With DFT-PBEsol, we obtain for a neutral cadmium antisite on the zinc site (CdZn) (site 1 of 2) in ordered Mg$_{0.25}$Cd$_{0.25}$Zn$_{0.5}$Te in No. 82 (40-atom supercell, elemental reference states) a defect formation energy of 0.1 eV.
Calculations on a neutral indium antisite on the silver site (InAg) (site 2 of 5) in Ag$_{14}$InSn in No. 123 (32-atom supercell, elemental reference states) with DFT-HSE06 (remark: doubtful: it includes the strain energy of another functional's geometry) yield a defect formation energy of -0.2 eV.
Calculations on a neutral N interstitial in AuCu14Zn in Amm2 (48-atom cell, from the pure elements) with r2SCAN+SOC (remark: doubtful: it includes the strain energy of another functional's geometry) yield a defect formation energy of 1.6 eV.
With DFT-PBEsol, we obtain for a neutral tellurium antisite on the sulfur site (TeS) (site 3 of 3) in ordered PbS$_{0.625}$Se$_{0.125}$Te$_{0.25}$ in No. 10 (32-atom supercell, elemental reference states) a defect formation energy of 0.3 eV.
Calculations on a neutral missing selenium atom (VSe) (site 2 of 2) in ordered Y$_3$GeSe$_{1.5}$S$_{0.5}$ in No. 2 (36-atom supercell, elemental reference states) with DFT-HSE06 (remark: doubtful: it includes the strain energy of another functional's geometry) yield a defect formation energy of 4.5 eV.
With MACE-MPA-0 (machine-learned potential), we obtain for a neutral gallium antisite on the palladium site (GaPd) (site 1 of 3) in La$_2$Pd$_3$NiGa$_2$ in No. 156 (32-atom supercell, elemental reference states) a defect formation energy of 0.6 eV.
With r2SCAN+SOC, we obtain for a neutral Ta vacancy (site 5 of 5) in Ta5WCN5 in Pm (24-atom cell, from the pure elements) (remark: doubtful: it includes the strain energy of another functional's geometry) a defect formation energy of 3.8 eV.
With r2SCAN+rVV10, we obtain for a neutral missing selenium atom (VSe) (site 1 of 4) in ordered PtS$_{0.75}$SeTe$_{0.25}$ in No. 8 (24-atom supercell, elemental reference states) a defect formation energy of 1.6 eV.
Calculations on a neutral missing gallium atom (VGa) (next to 1 N) in Ga$_3$NAs$_2$ in No. 20 (24-atom supercell, elemental reference states) with DFT (LDA) (remark: doubtful: it includes the strain energy of another functional's geometry) yield a defect formation energy of 2.8 eV.
Calculations on a neutral Si-on-Te antisite in Na2SiTeO6 in R3 (40-atom cell, from the pure elements) with SevenNet-0 (machine-learned potential) (remark: doubtful) yield a defect formation energy of -2.0 eV.
With DFT-PBEsol, we obtain for a neutral missing oxygen atom (VO) in ScPbIO$_6$ in No. 149 (27-atom supercell, elemental reference states) a defect formation energy of 1.9 eV.
With r2SCAN+D3(BJ), we obtain for a neutral missing sulfur atom (VS) (site 2 of 4) in ordered In$_{0.125}$Ga$_{0.875}$Se$_{0.5}$S$_{0.5}$ in No. 6 (32-atom supercell, elemental reference states) a defect formation energy of 3.6 eV.
With PBEsol+D3, we obtain for a neutral missing strontium atom (VSr) (6-fold site) in Sr$_2$Zn$_2$Sb$_2$O in No. 194 (42-atom supercell, elemental reference states) (remark: doubtful: it includes the strain energy of another functional's geometry) a defect formation energy of 4.6 eV.
Calculations on a neutral manganese antisite on the titanium site (MnTi) in Ti$_2$WMn$_3$ in No. 123 (24-atom supercell, elemental reference states) with PET-OMat-S (machine-learned potential) yield a defect formation energy of 0.9 eV.
Calculations on a neutral missing zirconium atom (VZr) (site 3 of 3) in YZr$_5$N$_6$ in No. 12 (36-atom supercell, elemental reference states) with MACE-MPA-0 (machine-learned potential) yield a defect formation energy of 3.1 eV.
With PET-OMat-S (machine-learned potential), we obtain for a neutral Sb-on-Pt antisite in YbPtSb in F-43m (24-atom cell, from the pure elements) a defect formation energy of 5.1 eV.
Calculations on a neutral helium interstitial defect (He$_\text{i}$) in KLiHgF$_6$ in No. 149 (27-atom supercell, elemental reference states) with DFT-r2SCAN yield a defect formation energy of 0.1 eV.
Calculations on a neutral nitrogen self-interstitial (N$_\text{i}$) in ordered YSc$_{2.5}$Ga$_{0.5}$N$_4$ in No. 21 (32-atom supercell, elemental reference states) with DFT-PBEsol yield a defect formation energy of 1.3 eV.
Calculations on a neutral tellurium self-interstitial (Te$_\text{i}$) in Sr$_3$Sb$_2$S$_4$Te$_2$ in No. 166 (33-atom supercell, elemental reference states) with DFT (LDA) (remark: doubtful: it includes the strain energy of another functional's geometry) yield a defect formation energy of 1.7 eV.
With DFT-PBEsol, we obtain for a neutral missing aluminum atom (VAl) (site 2 of 5) in ordered Ga$_{0.375}$Al$_{0.625}$P$_{0.75}$As$_{0.25}$ in No. 6 (32-atom supercell, elemental reference states) a defect formation energy of 4.8 eV.
With rev-vdW-DF2, we obtain for a neutral S vacancy in Pt3TeSSe4 in P3m1, no. 156 (36-atom cell, chemical potentials of the pure elements) (remark: doubtful: it includes the strain energy of another functional's geometry) a defect formation energy of 1.7 eV.
Calculations on a neutral Te vacancy (site 1 of 2) in Y8SbAs3Te4 in R-3m (32-atom cell, from the pure elements) with r2SCAN+SOC (remark: doubtful: it includes the strain energy of another functional's geometry) yield a defect formation energy of 3.8 eV.
With r2SCAN+D3(BJ), we obtain for a neutral Te vacancy (site 2 of 3) in Sb3AsTe3 in C2/m (42-atom cell, from the pure elements) (remark: doubtful: it includes the strain energy of another functional's geometry) a defect formation energy of 1.8 eV.
With DFT-r2SCAN, we obtain for a neutral missing phosphorus atom (VP) (site 1 of 2) in ordered Ta$_{0.5}$Nb$_{0.5}$As$_{0.5}$P$_{0.5}$ in No. 1 (24-atom supercell, elemental reference states) a defect formation energy of 4.6 eV.